Simulation summary

Compound  Space group  Case  Functional  Remark  Free-to-bound emission linewidth at 0 K (hole capture in charge state +4) [eV]
monoclinic HfO2  P21/c  interstitial Ta, net spin 0 μB at charge +5 and 1 μB at charge +4  HISS  the same atoms are lower as another defect; an unsure charge correction; the host also self-traps holes; such values missed their lab check  0.52